Computed values

At the DD-r2SCAN level, As on Si's site next to Se on Si's site in diamond cubic Si in Fd-3m (in its lowest form at each charge) shows a lowest principal elastic dipole moment at charge 0 (positive sign: defect expands the lattice) of 1.5 eV, a P_2 (q = 0), elastic dipole tensor eigenvalue with P_1 ≤ P_2 ≤ P_3 (positive for expansion) of 1.5 eV and a P_1 in the 0 charge state (elastic dipole principal values ordered P_1 ≥ P_2 ≥ P_3, positive for dilatation of the crystal) of 11.4 eV.

According to r2SCAN, interstitial Rh in monoclinic HfO2 in P21/c (in its lowest form at each charge) (remark: not checked against measurements) has a P_min (q = -1, E_F at VBM), lowest principal value of the elastic dipole tensor P_ij (P > 0 for expansion) of 6.9 eV, an elastic dipole tensor, middle principal component, q = -1, E_F at VBM, positive if the defect expands the lattice of 14.8 eV and a highest principal component of the elastic dipole tensor, P_max (charge state -1, Fermi level at the valence band maximum, positive for expansion of the host) of 19.1 eV.

According to r2SCAN, W incorporated on the Hf sublattice paired with an O vacancy defect in ordered Hf0.5Zr0.5O2 in Pc (ordered alloy, lowest-energy configuration for each charge state) (remark: the supercell may bias an open shell's anisotropy; not checked against measurements) has a P_min (q = +3, E_F at VBM), lowest principal value of the elastic dipole tensor P_ij (P > 0 for expansion) of -10.3 eV, an elastic dipole tensor, middle principal component, q = +3, E_F at VBM, positive if the defect expands the lattice of -2.7 eV and a highest principal component of the elastic dipole tensor, P_max (charge state +3, Fermi level at the valence band maximum, positive for expansion of the host) of 5.0 eV.

According to DD-r2SCAN, B incorporated on the C sublattice paired with Cl incorporated on the C sublattice in 4H-SiC in P63mc (most stable geometry for each charge state) (remark: not checked against measurements) has a P_min (q = +1, E_F at VBM), lowest principal value of the elastic dipole tensor P_ij (P > 0 for expansion) of 20.6 eV, an elastic dipole tensor, middle principal component, q = +1, E_F at VBM, positive if the defect expands the lattice of 24.2 eV and a highest principal component of the elastic dipole tensor, P_max (charge state +1, Fermi level at the valence band maximum, positive for expansion of the host) of 25.0 eV.

According to HSE06, B incorporated on the Ga sublattice paired with Sc incorporated on the Ga sublattice in wurtzite GaN (most stable geometry for each charge state) (remark: not checked against measurements) has a lowest principal elastic dipole moment at charge 0 (positive sign: defect expands the lattice) of -11.4 eV, a P_2 (q = 0), elastic dipole tensor eigenvalue with P_1 ≤ P_2 ≤ P_3 (positive for expansion) of -9.8 eV and a P_1 in the 0 charge state (elastic dipole principal values ordered P_1 ≥ P_2 ≥ P_3, positive for dilatation of the crystal) of -8.2 eV.

According to r2SCAN, Hf incorporated on the Al sublattice paired with the O self-interstitial in corundum (Al2O3) (most stable geometry for each charge state) (remark: not checked against measurements) has a P_min (q = +1, E_F at VBM), lowest principal value of the elastic dipole tensor P_ij (P > 0 for expansion) of 18.4 eV, an elastic dipole tensor, middle principal component, q = +1, E_F at VBM, positive if the defect expands the lattice of 28.6 eV and a highest principal component of the elastic dipole tensor, P_max (charge state +1, Fermi level at the valence band maximum, positive for expansion of the host) of 45.8 eV.

According to DD-r2SCAN, B on Si's site next to Mg on Si's site in β-Si3N4 in P63/m (in its lowest form at each charge) (remark: the supercell may bias an open shell's anisotropy; not checked against measurements) has a P_min (q = -2, E_F at VBM), lowest principal value of the elastic dipole tensor P_ij (P > 0 for expansion) of 1.0 eV, an elastic dipole tensor, middle principal component, q = -2, E_F at VBM, positive if the defect expands the lattice of 5.8 eV and a highest principal component of the elastic dipole tensor, P_max (charge state -2, Fermi level at the valence band maximum, positive for expansion of the host) of 9.1 eV.